Simulation summary

Cs2MoTlF6 (Fm-3m, no. 225) by GGA-PBE => Poisson's ratio ν_H in the Hill approximation 0.353, longitudinal acoustic velocity (polycrystalline average) 2.941 km s⁻¹, v_t (polycrystal) 1.401 km s⁻¹, elastic-constant Debye temperature T_D 167.8 K
vacancy-ordered double perovskite Cs2SnCl6 (Fm-3m) by r2SCAN+SOC => Poisson's ratio ν_H in the Hill approximation 0.266, longitudinal acoustic velocity (polycrystalline average) 2.432 km s⁻¹, v_t (polycrystal) 1.373 km s⁻¹, elastic-constant Debye temperature T_D 143.3 K
cubic perovskite SrNbO3 (Pm-3m, no. 221) by r²SCAN => Poisson's ratio ν_H in the Hill approximation 0.298, longitudinal acoustic velocity (polycrystalline average) 7.312 km s⁻¹, v_t (polycrystal) 3.922 km s⁻¹, elastic-constant Debye temperature T_D 552.2 K
ZrSiO4 (F-43m, no. 216) by GGA-PBEsol => Poisson's ratio ν_H in the Hill approximation 0.411, longitudinal acoustic velocity (polycrystalline average) 7.887 km s⁻¹, v_t (polycrystal) 3.062 km s⁻¹, elastic-constant Debye temperature T_D 361.3 K [experimental value: ZrSiO4 (zircon, I41/amd): Poisson's ratio 0.25 (298 K), Debye temperature 725 K (from elastic constants set iii); ZrSiO4 (zircon, metamict): longitudinal speed of sound 8.308 km/s (single crystal, 298 K, metamict (radiation-damaged), Hill average from single-crystal elastic constants, ultrasonic pulse), transverse speed of sound 4.479 km/s (single crystal, 298 K, metamict (radiation-damaged), Hill average from single-crystal elastic constants, ultrasonic pulse)]
cubic ScLaO3 by revPBE => Poisson's ratio ν_H in the Hill approximation 0.246, longitudinal acoustic velocity (polycrystalline average) 6.999 km s⁻¹, v_t (polycrystal) 4.062 km s⁻¹, elastic-constant Debye temperature T_D 559.9 K
As (Pm-3m, no. 221) by GGA-PBEsol => Poisson's ratio ν_H in the Hill approximation 0.294, longitudinal acoustic velocity (polycrystalline average) 4.839 km s⁻¹, v_t (polycrystal) 2.612 km s⁻¹, elastic-constant Debye temperature T_D 322.3 K [experimental value: As (R-3m): Debye temperature 275 K (calorimetric, fit at T near theta/2)]
LaPb3 (Pm-3m, no. 221), same cell size and shape as LaIn3 by GGA-PBEsol => Poisson's ratio ν_H in the Hill approximation 0.316, longitudinal acoustic velocity (polycrystalline average) 3.401 km s⁻¹, v_t (polycrystal) 1.765 km s⁻¹, elastic-constant Debye temperature T_D 198.4 K
LaAl2 (Fd-3m, no. 227), same cell size and shape as CaAl2 by GGA-PBEsol => Poisson's ratio ν_H in the Hill approximation 0.244, longitudinal acoustic velocity (polycrystalline average) 5.474 km s⁻¹, v_t (polycrystal) 3.187 km s⁻¹, elastic-constant Debye temperature T_D 381.9 K [experimental value: unstrained LaAl2 (cubic Laves, Fd-3m): Debye temperature 374 K]